Computed values

formula; system; method; remark; result
commensurately strained Al0.25Ga0.75N on (0001) GaN; "N vacancy (charge 0; spin moment 1 μB; 4.1 Å into the Al0.25Ga0.75N from the interface at the N face (000-1) of GaN; nearest its centre are Ga at 1.9 Å, Ga at 1.9 Å and Ga at 1.9 Å) in a stack"; PBEsol on HSE06 geometries; "atoms' shifts narrowly missed their lab check; one small model of the interface; the alloy is an ordered stand-in"; "initial-state N 1s binding-energy shift caused by the defect (mean over 2 atoms 3.1 Å from the defect's centre, the highest in value of 3 sorts there) 0.15 eV; initial-state Ga 2p binding-energy shift caused by the defect (one atom 3.2 Å from the defect's centre) 0.02 eV; initial-state N 1s binding-energy shift caused by the defect (mean over 2 atoms 3.2 Å from the defect's centre) -0.01 eV; initial-state N 1s binding-energy shift caused by the defect (one atom 3.3 Å from the defect's centre, the lower in value of 2 sorts there) -0.14 eV; initial-state N 1s binding-energy shift caused by the defect (mean over 2 atoms 3.3 Å from the defect's centre, the higher in value of 2 sorts there) 0.01 eV"
Si4O5N2 on Si(001); "O vacancy (charge 0; 4.2 Å into the amorphous Si4O5N2 from the interface; nearest its centre are Si at 1.3 Å, Si at 1.4 Å and O at 2.3 Å) in a stack"; PBEsol on HSE06 geometries; "atoms' shifts narrowly missed their lab check; one small model of the interface"; "initial-state N 1s binding-energy shift caused by the defect (one atom 2.7 Å from the defect's centre, the lower in value of 2 sorts there) -0.01 eV; initial-state N 1s binding-energy shift caused by the defect (one atom 2.7 Å from the defect's centre, the higher in value of 2 sorts there) 0.15 eV; initial-state O 1s binding-energy shift caused by the defect (one atom 2.8 Å from the defect's centre) 0.13 eV; initial-state O 1s binding-energy shift caused by the defect (one atom 3.2 Å from the defect's centre) -0.03 eV; initial-state Si 2p binding-energy shift caused by the defect (one atom 3.4 Å from the defect's centre, the lower in value of 2 sorts there) 0.01 eV; initial-state Si 2p binding-energy shift caused by the defect (one atom 3.4 Å from the defect's centre, the higher in value of 2 sorts there) 0.11 eV"
monoclinic HfO2(010) between TiN(001) electrodes; "C on N's site (in the electrode's outer plane; nearest its centre are C at 0.0 Å, Ti at 2.0 Å and Ti at 2.1 Å) in a stack"; PBEsol on r²SCAN geometries; "atoms' shifts narrowly missed their lab check; one small model of the interface; the stack has a lower, rebuilt form"; "initial-state N 1s binding-energy shift caused by the defect (one atom 3.1 Å from the defect's centre) -0.03 eV; initial-state O 1s binding-energy shift caused by the defect (one atom 3.1 Å from the defect's centre) -0.01 eV; initial-state O 1s binding-energy shift caused by the defect (one atom 3.2 Å from the defect's centre) -0.04 eV"
SiO2 on the polar faces of GaN; "O vacancy with added H (charge +1; 0.9 Å into the amorphous SiO2 from the interface at the Ga face (0001) of GaN; nearest its centre are H at 0.0 Å, Si at 1.6 Å and Ga at 1.9 Å) in a stack"; PBEsol on HSE06 geometries; "atoms' shifts narrowly missed their lab check; one small model of the interface"; "initial-state N 1s binding-energy shift caused by the defect (one atom 2.9 Å from the defect's centre) 0.53 eV; initial-state Ga 2p binding-energy shift caused by the defect (one atom 3.2 Å from the defect's centre) 0.85 eV; initial-state O 1s binding-energy shift caused by the defect (one atom 3.3 Å from the defect's centre) 0.47 eV; initial-state Ga 2p binding-energy shift caused by the defect (one atom 3.3 Å from the defect's centre) 0.46 eV; initial-state N 1s binding-energy shift caused by the defect (one atom 3.3 Å from the defect's centre) 0.46 eV; initial-state Ga 2p binding-energy shift caused by the defect (one atom 3.4 Å from the defect's centre) 0.69 eV"
SiO2 on Si3N4; "Si dangling bond (backed by three N) with B in place of the Si (charge -2; 6.6 Å into the amorphous Si3N4 from the interface; nearest its centre are B at 0.0 Å, N at 1.5 Å and N at 1.5 Å) in a stack"; PBEsol on HSE06 geometries; "atoms' shifts narrowly missed their lab check; one small model of the interface; its carriers may lie in a trap of the stack's own"; "initial-state N 1s binding-energy shift caused by the defect (one atom 3.4 Å from the defect's centre, the lower in value of 2 sorts there) -0.89 eV; initial-state N 1s binding-energy shift caused by the defect (one atom 3.4 Å from the defect's centre, the higher in value of 2 sorts there) -0.72 eV; initial-state Si 2p binding-energy shift caused by the defect (one atom 3.5 Å from the defect's centre) -0.74 eV; initial-state Si 2p binding-energy shift caused by the defect (one atom 3.8 Å from the defect's centre) -0.84 eV"
GaN(0001)–Al2O3 interface structure; "N vacancy (charge +1; 0.9 Å into the GaN from the interface at the N face (000-1) of GaN; nearest its centre are Ga at 1.9 Å, Ga at 1.9 Å and Ga at 1.9 Å) in a stack"; PBEsol on HSE06 geometries; "atoms' shifts narrowly missed their lab check; one small model of the interface; the glass has partly ordered"; "initial-state N 1s binding-energy shift caused by the defect (mean over 2 atoms 3.1 Å from the defect's centre) 0.52 eV; initial-state N 1s binding-energy shift caused by the defect (mean over 2 atoms 3.2 Å from the defect's centre, the lower in value of 2 sorts there) 0.39 eV; initial-state N 1s binding-energy shift caused by the defect (mean over 3 atoms 3.2 Å from the defect's centre, the higher in value of 2 sorts there) 0.45 eV; initial-state N 1s binding-energy shift caused by the defect (mean over 2 atoms 3.3 Å from the defect's centre) 0.30 eV; initial-state Ga 2p binding-energy shift caused by the defect (one atom 3.4 Å from the defect's centre) 0.27 eV"
metal-insulator-metal stack (monoclinic HfO2(001), TaN(001) electrodes); "interstitial O (3.4 Å into the electrode from the electrode's outer plane; nearest its centre are O at 0.0 Å, Ta at 2.0 Å and Ta at 2.0 Å) in a stack"; PBEsol on r²SCAN geometries; "atoms' shifts narrowly missed their lab check; one small model of the interface; the stack has a lower, rebuilt form; includes a wider rearrangement of the stack"; "initial-state N 1s binding-energy shift caused by the defect (one atom 2.5 Å from the defect's centre) -0.11 eV; initial-state N 1s binding-energy shift caused by the defect (one atom 3.2 Å from the defect's centre) 0.16 eV; initial-state Ta 4f binding-energy shift caused by the defect (one atom 3.3 Å from the defect's centre) 0.16 eV; initial-state N 1s binding-energy shift caused by the defect (one atom 3.3 Å from the defect's centre) 0.14 eV; initial-state N 1s binding-energy shift caused by the defect (one atom 3.4 Å from the defect's centre) 0.01 eV; initial-state Ta 4f binding-energy shift caused by the defect (one atom 3.5 Å from the defect's centre, the lower in value of 2 sorts there) -0.06 eV"